DFT-PBE gives Ta substituting for Hf in Hf2TiN3 in Immm (25% Ta) a density of states within about 0.4 eV of the Fermi level of 0.389 states/eV per atom. DFT-r2SCAN predicts that Ta2NbC3 in C2/m has a density of states within about 0.4 eV of the Fermi level of 0.301 states/eV per atom. DFT-PBE predicts that AlB2-type TaB2 in P6/mmm (under +0.75% of biaxial strain in the (0001) plane) has a density of states within about 0.4 eV of the Fermi level of 0.323 states/eV per atom. DFT (LDA) predicts that SrZrAs₂ in R3̄m has a density of states within about 0.4 eV of the Fermi level of 0.195 states/eV per atom. DFT-PBEsol gives a neutral V_Ti center (site 2 of 3) in a sheet of ordered Zr₀.₅Ti₁.₅Te₂P (20 atoms per supercell) a density of states within about 0.4 eV of the Fermi level of 0.522 states/eV per atom. DFT-r2SCAN gives ordered PdSe₁.₇₅S₀.₂₅ in R3 a density of states within about 0.4 eV of the Fermi level of 0.549 states/eV per atom. PBE+D3(BJ) gives a P_S center (site 3 of 4) in VW₂NbS₈ in Pmm2 (substitution level 1/16) a density of states within about 0.4 eV of the Fermi level of 0.417 states/eV per atom, a spin polarisation near the Fermi level of -13.47 %, a net spin moment of the cell of 2.641 μB and a largest spin moment on one atom of 0.713 μB. DFT-PBEsol predicts that diamond-cubic Ge in Fd-3m (remark: doubtful) has a density of states within about 0.4 eV of the Fermi level of 0.040 states/eV per atom. PBE+D3(BJ) predicts that Hf2Sn2S3Te4Se in Pm has a density of states within about 0.4 eV of the Fermi level of 0.303 states/eV per atom and an energy of mixing from Hf2Sn2S3Se5 and Hf2Sn2S3Te5 in the Pm structure of -12.42 meV/atom. SCAN gives famatinite Cu₃SbS₄ a density of states within about 0.4 eV of the Fermi level of 0.258 states/eV per atom. DFT-r2SCAN gives HfWO4 in P-1 a density of states within about 0.4 eV of the Fermi level of 0.457 states/eV per atom. PBE+D3(BJ) gives a neutral Se-on-S antisite (site 4 of 4) in TiMoS2Se2 in P3m1 (36-atom cell) a density of states within about 0.4 eV of the Fermi level of 0.287 states/eV per atom. DFT-PBE gives HfTi3 in Imm2 a density of states within about 0.4 eV of the Fermi level of 1.242 states/eV per atom, a Drude plasma energy (mean over directions) of 3.673 eV, a resistivity times mean free path, ρλ (mean over directions) of 12.57 10⁻¹⁶ Ω m² and an energy of mixing from Hf and Ti in the P63/mmc structure of 34.39 meV/atom. r2SCAN+rVV10 predicts that Si₄GeC₃ in P4̄3m (remark: doubtful) has a density of states within about 0.4 eV of the Fermi level of 0.087 states/eV per atom. DFT (LDA) gives β1-NiZn a density of states within about 0.4 eV of the Fermi level of 0.342 states/eV per atom. DFT-PBE predicts that a neutral Al_Cu center in CoCuAl₄ in P4/mmm (24 atoms per supercell) has a density of states within about 0.4 eV of the Fermi level of 0.443 states/eV per atom. DFT-PBEsol gives NbCo₂Al in P4/mmm a density of states within about 0.4 eV of the Fermi level of 0.789 states/eV per atom. DFT (LDA) gives a Si_Sb center in ordered GaP₀.₅Sb₀.₅ in P3m1 (substitution level 1/9) a density of states within about 0.4 eV of the Fermi level of 0.099 states/eV per atom. DFT-PBE predicts that a neutral V_Pd center in pyrite-type PdSe₂ (24 atoms per supercell) has a density of states within about 0.4 eV of the Fermi level of 0.574 states/eV per atom. DFT-r2SCAN predicts that In₂Al₂N₃P in Pmm2 has a density of states within about 0.4 eV of the Fermi level of 0.058 states/eV per atom. RPBE predicts that Ti₃CrMo₂N₆ in P6̄ has a density of states within about 0.4 eV of the Fermi level of 0.297 states/eV per atom, a spin polarisation near the Fermi level of 25.11 % and a largest spin moment on one atom of 0.533 μB. DFT-r2SCAN gives Ta3WGe4Si4 in Cm a density of states within about 0.4 eV of the Fermi level of 0.235 states/eV per atom and an energy of mixing from WGeSi and TaGeSi in the Cm structure of -13.14 meV/atom. DFT-r2SCAN predicts that a neutral Bᵢ center in cubic Laves phase ZrMo₂ (24 atoms per supercell) has a density of states within about 0.4 eV of the Fermi level of 0.602 states/eV per atom. DFT-r2SCAN gives Hf₅NbC₆ in P3̄m1 a density of states within about 0.4 eV of the Fermi level of 0.186 states/eV per atom.